Calculated properties

monoclinic ordered SnS$_{0.5}$Se$_{1.5}$ (space group #6), 2D slab, 2L by HSE06 hybrid DFT → computed lowest direct band-gap energy E$_{dir}$ 1.517 eV
tetragonal Fe$_2$B (space group #140), (101)-oriented surface, film thickness 8.0 Å by r2SCAN meta-GGA (remark: doubtful) → WF 4.18 eV; vs lab value: Fe2B (I4/mcm): work function 3.3 eV